rhombohedral GdSn$_5$P$_4$ (space group R$\bar{3}$m, no. 166) / r2SCAN meta-GGA / mass per unit volume: 5.96 g/cm3 / cohesive energy: 3.65 eV/atom / Fermi-level density of states: 0.32 per eV per atom
tetragonal NiTeO$_4$ (space group P$\bar{4}$2$_1$m, no. 113) / a test of r²SCAN+U's magnetic order (no splitting calculated) / mean AM spin splitting at the HSE06 level: 0.000 eV
orthorhombic La$_2$Cr$_3$O$_{12}$ (space group C222, no. 21) / r2SCAN meta-GGA / formation energy: -2.4 eV/atom
orthorhombic CsKFe$_2$O$_4$ (space group P222$_1$, no. 17) / r2SCAN meta-GGA / magnetic moment: 0.0 μ_B/atom
YbO (space group Fm-3m) / GGA-PBE / magnetic moment: 0.0 μ_B/atom
tetragonal Be$_2$CrN$_2$ (space group I4/mmm, no. 139) / the learned potential PET-OMATPES, at its own relaxed structure and not DFT's / average atomic volume at the MLIP-relaxed geometry: 10.23 Å3/atom / ML-potential formation energy at its own relaxed geometry: -0.610 eV/atom / distance to the convex hull for the structure optimised solely with a machine-learnt potential: 436 meV/atom
tetragonal LiAgS (space group P4/nmm, no. 129) / r2SCAN meta-GGA / mass per unit volume: 4.66 g/cm3 / cohesive energy: 3.26 eV/atom
ZnFe5O8 (space group R3m) / r²SCAN+U / average volume per atom: 11 Å3/atom
monoclinic Li$_3$Mn$_2$ReO$_6$ (space group C2/m, no. 12) / r²SCAN+U / average volume per atom: 10 Å3/atom
Mg2MnH7 (space group P-42m) / r2SCAN meta-GGA / magnetic moment: 0.0 μ_B/atom
monoclinic U$_4$BeSi$_3$ (space group Pm, no. 6) / r2SCAN meta-GGA / average volume per atom: 18 Å3/atom
rhombohedral Ce$_2$Co$_5$B$_2$ (space group R$\bar{3}$m, no. 166) / GGA-PBE / magnetic moment: 0.0 μ_B/atom